compound; space group; system; method; remark; harmonic average of the effective mass of holes over crystal directions [m_e]
Ba3Ti2O7; Imm2; biaxial ε∥ = -1%, (010) plane; GGA-PBEsol; doubtful; 1.182
Tl2InBr4Cl; I4mm; -; r²SCAN; doubtful; 1.615